## BaCa (001) surface (P4/nmm, No. 129), 9.0 Å film
HISS results
WF: 2.21 eV

## Co2AlSi2 (P-3m1), Pt substituting for Al, 1 in 6
SCAN+rVV10 results
remark: doubtful: it includes the strain energy of another functional's geometry
substitution energy: 1.56 eV

## HfZrZn2 (P4/mmm, No. 123), point defect Nb_Zr, 1 in 8
DFT-PBEsol results
substitution energy: 0.94 eV

## ZrWTa2C4 (P-1, No. 2)
HSEsol results
calculated band gap: 0.00 eV

## Sn5Ge5Si2 (P3m1, No. 156), point defect P_Ge (site 1 of 5), 1 in 15
PBEsol+D3(BJ) results
remark: doubtful: it includes the strain energy of another functional's geometry
substitution energy: 0.26 eV

## MnFeS3 (P21/m), (010) surface, 6.5 Å film
DFT-HSE06 results
remark: doubtful
WF: 5.64 eV

## Pd3AuSb8 (0001) surface (R-3, No. 148), 3.8 Å film
r2SCAN+SOC results
density of states within about 0.2 eV of the Fermi energy: 0.384 states/eV per atom

## YAu8Al4 (C2/m, No. 12)
DFT-HSE06 results
density of states within about 0.4 eV of the Fermi energy: 0.287 states/eV per atom

## NiIn2Te4 (I-4, No. 82), point defect Ni_In⁰ (site 1 of 2), 35-atom cell
AM05 results
density of states within about 0.4 eV of the Fermi energy: 0.754 states/eV per atom

## HfZrSn2S8, (100) film, about 12 Å thick
DFT-PBEsol results
calculated band gap: 0.38 eV

## TaFeGe (11-20) surface (P6_3mc, No. 186), 6.1 Å film
DFT-r2SCAN results
WF: 4.56 eV

## Ta3Sn (Pm-3n, No. 223), point defect Ni_Sn, 1 in 8
DFT-HSE06 results
substitution energy: 1.55 eV

## Hf3Pd2NiGaAl2 (010) surface (Amm2, No. 38), 12.2 Å film
DFT-PBEsol results
density of states within about 0.2 eV of the Fermi energy: 0.622 states/eV per atom

## YHf2Zn6 (P6/mmm, No. 191), point defect Zn_Hf⁰, 27-atom cell
DFT (LDA) results
remark: doubtful: the average over energy may be far from the value at the Fermi level itself, and can even change the other way
density of states within about 0.4 eV of the Fermi energy: 0.593 states/eV per atom

## YGaGe (P3m1, No. 156)
DFT-r2SCAN results
ΔHf: -0.74 eV atom⁻¹

## Pd4Sn (100) surface (Fdd2, No. 43), 4.8 Å film
HISS results
remark: doubtful: it includes the strain energy of another functional's geometry
surface energy γ: 1.18 J m⁻²

## IrNi3B2, slab cut parallel to the (100) plane, about 11 Å thick ({111} on the underlying cubic axes), with Pd for the outermost Ir
DFT-HSE06 results
density of states within about 0.2 eV of the Fermi energy: 0.282 states/eV per atom

## Au4In2Sb (11-20) surface (R-3m, No. 166), 3.6 Å film
DFT-PBEsol results
WF: 4.55 eV

## Hf3Si2 (P4/mbm, No. 127), point defect Pd_Si, 1 in 12
DFT-PBEsol results
density of states within about 0.4 eV of the Fermi energy: 0.710 states/eV per atom

## KS (P-62m, No. 189), point defect P_S (site 1 of 2), 1 in 18
DFT (LDA) results
total spin moment ms of the cell: 1 Bohr magnetons
largest atomic spin magnetic moment: 0.673 Bohr magnetons

## SrCuGe (P-6m2, No. 187)
r2SCAN+D3(BJ)-ATM+SOC results
remark: doubtful
density of states within about 0.4 eV of the Fermi energy: 0.519 states/eV per atom

## Ag2AlGaSSe3 (P1)
mBJ results
median ħω of optical transitions: 6.274 eV

## Cs2In2As2O (010) surface (C2/m, No. 12), 8.7 Å film
HSEsol results
calculated Eg^dir: 1.495 eV

## SrReO3 (110) surface (C2/m, No. 12), 15.6 Å film
HSEsol+SOC results
calculated Eg^dir: 1.842 eV

## ScCoPdZn (F-43m, No. 216), point defect V_Sc⁰, 32-atom cell
DFT-r2SCAN results
density of states within about 0.4 eV of the Fermi energy: 0.501 states/eV per atom

## Ag6InSn (P-6m2, No. 187), point defect Sn_Ag⁰ (site 1 of 2), 24-atom cell
DFT-r2SCAN results
remark: doubtful
density of states within about 0.4 eV of the Fermi energy: 0.286 states/eV per atom

## Zr3AlN (110) surface (Cmcm, No. 63), 9.6 Å film
BEEF-vdW results
WF: 3.47 eV

## B2 RhAl
DFT-r2SCAN results
volume per atom: 13.2 Å³ per atom

## Co3Si, slab cut parallel to the (100) plane, about 8 Å thick, with Rh for the outermost Co
DFT-PBEsol results
WF: 5.02 eV

## Hf2TiPd4As4 (P1), Sc substituting for Hf (15-fold site), 1 in 6
revTPSS results
remark: doubtful: it includes the strain energy of another functional's geometry
substitution energy: -0.43 eV

## Ge2Bi2Se5 (010) surface (Cm, No. 8), 8.6 Å film
TM results
E_vac − E_VBM: 4.64 eV

## Ca3Mg2Ag (P4/mmm)
OFR2 results
density of states within about 0.4 eV of the Fermi energy: 0.766 states/eV per atom